Computed values

- reaction GeF₃I(g) + e⁻ → GeF₃⁺(g) + I(g) + 2e⁻: ωB97M-V//ωB97X-D3(BJ) (remark: not checked against measurements) thermochemical onset at 0 K 12.74 eV
- EtSH adsorbed on a free monolayer of h-BN, associative (non-dissociative) adsorption at 0.74 nm⁻²: rev-vdW-DF2//r2SCAN+rVV10 (remark: not checked against measurements) E_ads (negative for stable adsorption) -0.30 eV
- an extra Sc atom in amorphous Al2O3, charge +3, Fermi level at mid-gap, mean over cells' lowest sites: PBEsol on r2SCAN geometries (remark: not checked against measurements; a learned potential made the glass) E_sol vs. bulk Sc -3.57 eV, incorporation energy relative to an isolated Sc atom -8.11 eV
- initially bare TaN(100) in its cubic phase, after Cl-for-N substitution of 2.6 N per nm² at 3 Cl per N, periodic surface cell, 0.77 nm² in area: r2SCAN+rVV10 (remark: from a provisional projection; r2SCAN+rVV10's magnetism here may be an artefact; the starting surface has a lower form) initial-state average ICOHP of the back bonds to N left unbroken, for surface Ta that gains 1 added Cl neighbors -4.12 eV, mean ICOHP of the intact Ta–N back bonds after modification, for surface Ta bonded to 1 added Cl -3.85 eV
- C dangling bond (backed by three C, a C on a Si site of the top layer) with N in place of the C near the interface of SiO2 on the polar faces of 4H-SiC (model 4), 1.1 Å from the SiO₂/4H-SiC(0001) Si-face interface (interface 1), on the 4H-SiC side: DFT-HSE06 (remark: one site in one model; not checked against measurements) passivation reaction energy (negative if exothermic) exchanging atoms with N2 molecules and graphite (Fermi level at mid-gap of 4H-SiC) 0.51 eV
- H at an interstitial site in amorphous In-Ga-Zn oxide (In:Ga:Zn = 2:1:1 at. ratio), charge -1, H bonded to an O whose In neighbours lie at 2.15, 2.25, 2.35 Å, next O at 2.04 Å from the H: DFT-r2SCAN (remark: a learned potential made the glass; this method's wavenumbers just missed their lab check) calculated harmonic O-H stretch frequency 3451 cm-1, O-H bond length 0.981 Å, net Bader charge of H 0.60 e
- rutile GeO₂ in P4₂/mnm, Cl_{O}, 1E20 defects/cc, defect charge +1, free-carrier scattering off: HSE06 (partly with r2SCAN force constants) + T-matrix and Boltzmann transport (remark: the same calculation in r2SCAN missed its lab check on dopants that give free carriers; the defect's scattering is probably a little low; rough, as an atom is too loosely held to be harmonic) phonon thermal conductivity normal to the c-axis at 300 K 34.6 W/(m K), κL ∥ c at 300 K 57.6 W/(m K)
- gas-phase reaction Sn(NiPr2)4 → SnH(NiPr2)3 + iPrN=CMe2: ωB97M(2)//PBE0-D3(BJ) (remark: not checked against measurements) enthalpy change of the reaction at 298 K 26.7 kJ/mol
- amorphous In-Ga-Zn-O (In:Ga:Zn = 2:1:3), O atom (bonded to 1 Ga and 3 Zn; 3.26 Å from the defect) at interstitial H (charge -1; as H on metal; nearest metals Zn at 1.6 Å, Zn at 1.7 Å, In at 2.9 Å, In at 3.1 Å and Zn at 3.3 Å): DFT-r2SCAN (remark: such values missed their lab check; a learned potential made the glass; usually not the lowest form at this charge) nuclear quadrupole coupling constant C_Q of ¹⁷O 1.58 MHz, asymmetry parameter η of the electric field gradient tensor 0.69
- bare Cu(111) slab, surface Cu atom (bonded to 9 Cu, and to O of the adsorbate; 0.1 Å above the adsorbate-free surface's top heavy atom) beside intact adsorbed MeCHO, adsorbate coverage of 1.14 per nm²: r2SCAN on r2SCAN+rVV10 geometries Bader effective charge of copper in the ground state 0.16 e, QTAIM charge of Cu in the presence of the core hole, including the hole's charge 0.66 e
- 4H-SiC, Wᵢ, 4H polytype, charge 0, atom: C with 4 Si at 1.87 to 2.02 Å and 1 W at 2.33 Å, 2.3 Å from the defect: PBEsol ΔSCF on r2SCAN geometries (remark: such values missed their lab check) carbon 1s core-electron binding energy minus its value at the same site in the defect-free lattice 0.46 eV, C 1s core-level shift with respect to the site-averaged pristine bulk value 0.49 eV
- formation of S(O)₂(OH)(OB(OH)₂) and Si(OH)₄ from H₂SO₄ and Si(OH)₃(OB(OH)₂) in water, undissociated species, c = 1 mol/L, pure H2O as implicit solvent only: ωB97M-V/SMD//B3LYP-D4 (remark: checked against only a few measurements) G(products) − G(reactants) at 25 °C 13.3 kJ/mol, electronic reaction energy ΔE 13.8 kJ/mol
- bare Ir(111) slab, Cl atom (bonded to Si, and to Ir of the surface) of intact adsorbed SiMe3Cl, adsorbate coverage of 0.98 per nm²: PBEsol ΔSCF on r2SCAN+rVV10 geometries (remark: its lab check passed, but had no case like this; at best metastable, as a reacted form is lower) binding energy Eb of the chlorine 2p3/2 level with respect to the Fermi energy after calibration to one experimental line 199.21 eV
- wurtzite Al₀.₆₇Sc₀.₃₃N(0001) capacitor with short-circuited Al(111) electrodes, 8 cation planes thick, ordered alloy with zigzag chains of the rarer cation, fcc Al strained to fit the film, abrupt single-domain model, with 1/3 O added for each outermost cation at its top interface, polarized toward the top interface: r2SCAN+rVV10 (remark: not checked against measurements) bulk-averaged out-of-plane polar cation–anion offset Δz_bulk 0.50 Å
- (001) silicon with HfO₂ over an interlayer of SiO₂, Si atom (bonded to 3 O at 1.63 to 1.65 Å and 1 Si at 2.47 Å; 1.4 Å from the defect's centre; 2.2 Å into the amorphous SiO2 from the Si/SiO2 interface at the channel's lower face) at an O vacancy (charge 0; 0.9 Å into the amorphous SiO2 from the Si/SiO2 interface at the channel's lower face) in a stack: r2SCAN ΔSCF on HSE06 geometries (remark: atoms' shifts narrowly missed their lab check; one small model of the interface; the frozen core made Si's shifts 12% too large in test molecules; includes this model's interface dipole) Si 2p core-level shift relative to the mean binding energy inside defect-free Si 3.05 eV
- Fe(CO)₅-adsorbed hydroxylated α-Al₂O₃ (0001) surface, 15.3 bridging OH groups/nm², associative (non-dissociative) adsorption at 0.73 nm⁻²: rev-vdW-DF2//r2SCAN+rVV10 (remark: not checked against measurements) E_ads (negative for stable adsorption) -0.51 eV
- MoBr₄* dissociation to MoBr₃* and Br* on the Mo/N termination of β-Mo₂N(001): RPBE//rev-vdW-DF2 (remark: it probably has a faster way to split; a reactant or product has no intact minimum) activation energy from the adsorbed reactant 0.72 eV, transition-state energy referenced to the vapour-phase reactant -3.23 eV
- amorphous Si3N4 with 4.3 NH2 and 4.3 NH per nm², reaction N-H* + Hf(MeCp)2Me2 → N-Hf(MeCp)2Me* + CH4 (Hf(MeCp)2Me2 = dimethylbis(methylcyclopentadienyl)hafnium) at a full inhibitor layer of acetylacetone (enol) (bound by Hacac + NH2* → C5H7O2* + NH3; 3.4 per nm²), less one molecule per cell,, 1.16 nm² cell, gas at 10 Pa: transition-state theory on HSE06-D3(BJ)//r2SCAN+rVV10 (remark: not checked against measurements; a spectator ligand has slipped on or left its metal; its edge-sharing tetrahedra may be unusually reactive; one patch of a glass that a learned potential made; the slab has a lower form; with estimated vibrations) log10 of the rate constant of the reverse reaction in s⁻¹ at 250 °C 5.5
- Ru(0001), with a quarter layer of O in hcp hollows (2×2), N atom (bonded to N) of intact adsorbed N2, coverage 0.99 per nm²: r2SCAN on r2SCAN+rVV10 geometries Bader effective charge of nitrogen in the ground state 0.31 e, QTAIM charge of N in the presence of the core hole, including the hole's charge -0.61 e, screening electrons gained by the adsorbate with the core hole (Bader count, which overstates charge transfer) 0.99
- cubic In₂O₃, Ru_{In}, charge +2, spin 3/2, on the In site with 6 O at a mean 2.18 Å, about S6 symmetry, nucleus: In with 6 O at 2.10 to 2.33 Å, 3.36 Å from the atom with the most spin, mean of 6 alike: r2SCAN on HSE06 geometries (remark: the sign means little, as η is near 1) ¹¹⁵In nuclear quadrupole coupling constant 166 MHz
- rock salt Al0.75Sc0.25N with Lu on 8.33% of the cation sites, stress-free, one quasi-random Al32Sc12Lu4N48 cell: r2SCAN+rVV10 (remark: not checked against measurements) a-axis lattice parameter 4.240 Å
- an intermediate of the gas-phase ligand exchange MoCl4 + AlI3 → MoCl3I + AlClI2, triplet, with both the old and the new bonds: PW6B95-D3(BJ)//ωB97X-D3(BJ) (remark: not checked against measurements) ΔH(298 K) relative to separated reactants -89.4 kJ/mol
- amorphous InGaZnO₄ cooled from the melt at 270 K/ps, Zn atom (bonded to 4 O at 1.92 to 2.09 Å), quenched, defect-free, sample ID 2: HSE06 on r2SCAN geometries (remark: such values missed their lab check; a learned potential made the glass; the sign means little, as η is near 1) C_Q(⁶⁷Zn) -24.1 MHz
- shorted ferroelectric capacitor with P4mm BaTiO₃(001) meeting the terminal Ni plane of NiAl(001) at both interfaces, 17 cation layers, BaO-terminated, CsCl-type NiAl strained to match the film, abrupt interfaces, single domain: PBEsol on r2SCAN+rVV10 geometries (remark: not checked against measurements) out-of-plane internal field E_int in the film (positive if parallel to the polarization) -0.6 MV/cm